Computed values

Within r2SCAN on HSE06 geometries, a complex of a hafnium-on-zirconium substitution and a tantalum-on-zirconium substitution in monoclinic ZrO2 (P2_1/c, #14) (charge 0, spin 1/2, about C1 symmetry, nucleus: Ta with 7 O at 2.01 to 2.24 Å, part of the defect and with the most spin) (remark: transition-metal guests' couplings missed their lab check; the orbital term is left out, and may be large; the isotropic part lacks core polarization; in a test radical the isotropic part was over 25% off the all-electron value) is found to have a tantalum-181 axial hyperfine constant (A∥ − a)/2 of 63.1 MHz.
A tantalum interstitial in 4H-SiC (4H polytype, charge +2, spin 1/2, about Cs symmetry, nucleus: Ta with 6 C at 2.03 to 2.50 Å and 5 Si at 2.26 to 2.51 Å, part of the defect and with the most spin) was studied in HSE06 (remark: transition-metal guests' couplings missed their lab check; the orbital term is left out, and may be large; the isotropic part lacks core polarization; in a test radical the isotropic part was over 25% off the all-electron value), where its tantalum-181 axial hyperfine constant (A∥ − a)/2 equals -33.9 MHz.
Within HSE06, a tantalum-on-hafnium substitution in HfZrO4 (Pc, #7) (polar orthorhombic phase, Hf and Zr in alternate (001) planes, charge -1, spin 1, about C1 symmetry, nucleus: Ta with 7 O at 2.11 to 2.30 Å, part of the defect and with the most spin) (remark: transition-metal guests' couplings missed their lab check; the orbital term is left out, and may be large; the isotropic part lacks core polarization; in a test radical the isotropic part was over 25% off the all-electron value) is found to have a tantalum-181 axial hyperfine constant (A∥ − a)/2 of 15.6 MHz.
Within HSE06, a tantalum-on-aluminum substitution in corundum (Al2O3) (charge -1, spin 3/2, about C3 symmetry, nucleus: Ta with 6 O at 2.11 to 2.16 Å, part of the defect and with the most spin) (remark: transition-metal guests' couplings missed their lab check; the orbital term is left out, and may be large; the isotropic part lacks core polarization; in a test radical the isotropic part was over 25% off the all-electron value) is found to have a tantalum-181 axial hyperfine constant (A∥ − a)/2 of -0.34 MHz.
A complex of a lanthanum-on-hafnium substitution and a tantalum-on-hafnium substitution in ferroelectric orthorhombic HfO2 (charge +1, spin 1/2, about C1 symmetry, nucleus: Ta with 7 O at 1.93 to 2.24 Å, part of the defect, 5.1 Å from the atom with the most spin) was studied in DD-PBE0 on HSE06 geometries (remark: transition-metal guests' couplings missed their lab check; a lower, rearranged state exists; the electron may be partly the host's own; the isotropic part lacks core polarization), where its tantalum-181 axial hyperfine constant (A∥ − a)/2 equals 0.14 MHz.
Within PBEsol on HSE06 geometries, a tantalum-on-gallium substitution in wurtzite GaN (charge +1, spin 1/2, about Cs symmetry, nucleus: Ta with 4 N at 1.98 to 2.05 Å, part of the defect and with the most spin) (remark: transition-metal guests' couplings missed their lab check; the orbital term is left out, and may be large; the isotropic part lacks core polarization) is found to have a tantalum-181 axial hyperfine constant (A∥ − a)/2 of 42.7 MHz.